Computed values

compound  symmetry  case  method  remark  result
the aqueous cleavage of the Si-N bond of Si(NH2)2(OH)-NHSiH3 (a cluster model of silicon nitride) by acid hydrolysis with H3O⁺  -  3 further explicit waters, etchant at 1 mol/L, associative path  ωB97M-V/C-PCM//B3LYP-D4  this method missed its lab check  Gibbs free energy of the third intermediate (adduct) relative to the separated reactants at 25 °C -28.8 kJ mol⁻¹; free energy of TS4 (2 hydrogen transfers) relative to the isolated reactants at 25 °C -9.1 kJ mol⁻¹; Gibbs free energy change from the separated reactants to the fourth intermediate (an adduct) at 25 °C -78.1 kJ mol⁻¹; Gibbs free energy at 25 °C of the fifth transition structure (breaking Si–N bond) referenced to the infinitely separated reactants -51.3 kJ mol⁻¹; ΔGPC relative to isolated reactants (T = 25 °C) -106.3 kJ mol⁻¹
α-quartz SiO2  P3221  C on Si's site next to Hf on Si's site, charge 0, C1 symmetry, local vibrational mode: the highest of 5, in a phonon gap  r²SCAN  its lab check passed, but had no case like this; the structure may be metastable in r2SCAN  ¹²C→¹³C isotope shift of the harmonic frequency for the defect's C atom -15.2 cm-1
IGZO  P2/m  O vacancy, ordered cation arrangement, at the O site with 1 Ga and 3 In nearest neighbours, mean distance 2.15 Å, net magnetization 0 μB in charge state +2 and 1 μB in charge state +1, metastable structure in charge state +1  HISS  one charge is never the lowest (negative U); from an extrapolated curve; such values missed their lab check  lattice relaxation energy in charge state +1, starting from the relaxed structure of charge state +2 0.95 eV; Huang–Rhys S of the final charge state +1 after a vertical transition at the geometry of charge state +2 36
H abstraction from adsorbed SiHOC(CH3)(CHC(CH3)(O)), giving SiOC(CH3)(CHC(CH3)(O))* + H*, on Mo(111)  -  -  harmonic transition-state theory on r²SCAN+rVV10//rev-vdW-DF2  the same calculation in rev-vdW-DF2 missed its lab check on barriers; the barrier may be far too high, as the path may not begin at the reactant's lowest pose  log10(kf/s⁻¹) at 200 °C 10.9; log10(kf/s⁻¹) at 300 °C 11.4; log10(kf/s⁻¹) at 400 °C 11.7; lg(k_rev/s⁻¹) at 300 °C, site-normalised, unit coverages 8.5
zinc-blende boron nitride  -  B vacancy, charge 0, spin 3/2, about Td symmetry, nucleus: N with 3 B at 1.52 Å, with the most spin, mean of 4 alike  HSE06  -  atomic p spin population ρp (PAW sphere) 0.436 electrons
reaction SiH3OC(CH3)(CHC(CH3)(O))* → SiH2OC(CH3)(CHC(CH3)(O))* + H* on Sc/Si-terminated ScSi(010) (axes c < a < b)  -  -  harmonic transition-state theory on r²SCAN+rVV10//rev-vdW-DF2  the same calculation in rev-vdW-DF2 missed its lab check on barriers; the program warned about an electronic state; it probably has a faster way to split  lg(k_rev/s⁻¹) at 300 °C, site-normalised, unit coverages 7.6
amorphous Al2O3 with OH (rearranged, 3.6 HCl adsorbed per nm²)  -  cell area 1.11 nm²  r²SCAN+rVV10  a rebuilt layer, which a real surface needn't reach; one patch of a glass that a learned potential made  average Bader charge, before surface modification, on surface O atoms that receive 1 added H -1.64 e; ⟨q_Bader⟩ after modification, surface O coordinated by 1 added H -1.46 e; average initial length of the O–Al back bonds left unbroken by the modification, for surface O atoms that bond to 1 added H 1.881 Å; mean bond distance from surface O carrying 1 added H to its back-bonded Al neighbors, intact bonds, after modification 1.858 Å
monoclinic ZrO2  P21/c  N on O's site, charge +2, spin 1/2, on the O site with 3 Zr at a mean 2.09 Å, about C1 symmetry, nucleus: O with 3 Zr at 2.07 to 2.18 Å, 2.63 Å from the atom with the most spin  HSE06  -  ¹⁷O isotropic hyperfine coupling constant -4.86 MHz; electron–nuclear dipolar coupling constant T for ¹⁷O (A∥ = A_iso + 2T) -4.76 MHz; Voronoi spin population of the atom 0.029 electrons; s contribution to the site's PAW-sphere spin magnetisation 0.001 electrons; atomic p spin population ρp (PAW sphere) 0.023 electrons
O-site N dopant in amorphous InGaZnO (In/Ga/Zn = 2/2/1)  -  O site originally coordinated by Zn (1.91 Å) and three In (2.14, 2.18, 2.25 Å), EF at the CBM, referenced to ½N2 and ½O2  DD-PBE0  a learned potential made the glass; not checked against measurements, and a related check on crystals missed; one site in one model  defect formation energy E^f[X^q] for q = +1 6.29 eV; defect formation energy E^f[X^q] for q = -1 4.03 eV
pristine W(110)  -  reaction Mo(NMe2)4 → C8H23MoN4* + H* (by C-H scission; Mo(NMe2)4 = tetrakis(dimethylamido)molybdenum) at a full inhibitor layer of acetylacetone (enol) (bound by Hacac → C5H7O2* + ½ H2; 2.7 per nm²), supercell area of 1.48 nm²  r²SCAN+rVV10  not checked against measurements; a product has no bond to the surface, and might desorb  energy change of reaction from isolated reactants to adsorbed products -0.21 eV
dangling bond of N3≡Ga• type near the SiO2 interface with both polar faces of GaN  -  0.7 Å into the GaN from interface 1, the Ga face, (0001), of GaN against SiO2, total charge 0, reaction: Ga-H → bare Ga + H on a nearby anion  HSE06 + transition-state theory with a kT/h prefactor  one path at one site in one model; not checked against measurements  log10(k_forward [s⁻¹]), ZPE included, at 125 °C -7.8; log10(k_forward [s⁻¹]), ZPE included, at 400 °C 0.9
gas-phase electron-impact dissociative ionization Ti(O)H2 + e⁻ → TiH2⁺ (rearranged) + O + 2e⁻  -  -  ωB97M-V//ωB97X-D3(BJ)  not checked against measurements; unsure, as CCSD(T) disagrees  0 K thermochemical limit for the reaction 13.62 eV
zinc-blende BP  F-43m  interstitial N, charge +1, no free-carrier scattering, 1e20 defects/cm³  PBEsol (partly with r²SCAN force constants) + T-matrix and Boltzmann transport  the same calculation in r2SCAN missed its lab check on dopants that give free carriers; from a small supercell, whose images affect the defect strongly  phonon thermal conductivity at 300 K including only the defect's force-constant perturbation and not its mass 188 W m-1 K-1
lone molybdenum atom on cobalt (0001) carrying 25% of a monolayer of sulfur  -  -  RPBE  the added element's arrangement is assumed  shortest distance to an Co atom at the transition state of the lowest-barrier hop 2.25 Å; adatom height at the transition state of the easiest hop, relative to the clean surface's outermost atom 0.10 Å; net Bader charge at the saddle point of the lowest-energy hopping path 0.83 e; magnitude of the adatom's Hirshfeld spin moment at the transition state of the lowest-barrier hop 0.81 μB
dissociation step [Ni(OH)2(H2O)4]⁺ = [Ni(OH)3(H2O)3] + H⁺ (aqueous)  -  -  LC-ωPBE-D3(BJ)/SMD//B3LYP-D4 with no outer waters and a literature proton hydration energy  the same calculation in ωB97M-V/SMD missed its lab check; the method's mean absolute error on like measurements is 4.1 log units  pK_a at 25 °C 6.3
freestanding (011)-oriented HfO2 thin film 8 cation layers thick, cut from the ferroelectric orthorhombic Pca2_1 phase  -  [001] polar axis, 1×2 in-plane cell, 3 OH⁻ per 74 Å² cell bound to the positive side, each balanced by one H⁺ bound to the negative side  r²SCAN+rVV10  not checked against measurements; it may have no barrier to the lower form; only metastable  mean nearest-neighbor cation–anion distance in cation layer 1 from the polarization's positive face 2.067 Å; mean nearest-neighbor cation–anion distance in cation layer 2 from the polarization's positive face 2.131 Å; mean nearest-neighbor cation–anion distance in cation layer 3 from the polarization's positive face 2.134 Å; mean nearest-neighbor cation–anion distance in cation layer 4 from the polarization's positive face 2.131 Å; mean nearest-neighbor cation–anion distance in cation layer 5 from the polarization's positive face 2.131 Å; mean nearest-neighbor cation–anion distance in cation layer 6 from the polarization's positive face 2.129 Å